Calculated properties

| crystal | space group | system | method | result |
|---|---|---|---|---|
| HfRu2FeC | P2/m, no. 10 | - | PBEsol | DOS near EF (about ±0.4 eV) 0.510 states/eV per atom |
| Y2RuCoSi2 | P-4m2, no. 115 | - | LDA | DOS near EF (about ±0.4 eV) 0.610 states/eV per atom |
| NiAs-type TiSe | P63/mmc | Mo substituting for Ti, 1 in 18 | r²SCAN+rVV10 | DOS near EF (about ±0.4 eV) 0.660 states/eV per atom |
| HfFe4Al8 | I4/mmm | Mn substituting for Fe, 6.25% Mn | PBEsol | DOS near EF (about ±0.4 eV) 0.555 states/eV per atom; spin polarization near the Fermi level -15.18 %; net spin magnetic moment per cell 18.55 μ_B; largest on-site spin moment 1.569 μ_B |
| ZrCd3 | Pm-3m, no. 221 | neutral C interstitial, 32-atom supercell | r2SCAN | DOS near EF (about ±0.4 eV) 0.611 states/eV per atom |
| TiNbS4 | P2/m, no. 10 | - | LDA | DOS near EF (about ±0.4 eV) 0.442 states/eV per atom; ΔE_mix vs. P-3m1 TiS2 and P-3m1 NbS2 -0.819 meV/atom |
| La6In2O | Fm-3m, no. 225 | neutral vacant In site, 36-atom supercell | MS1 | DOS near EF (about ±0.4 eV) 1.063 states/eV per atom |
| Ti4CuNi7Al4 | P-43m, no. 215 | - | PBEsol | DOS near EF (about ±0.4 eV) 0.717 states/eV per atom |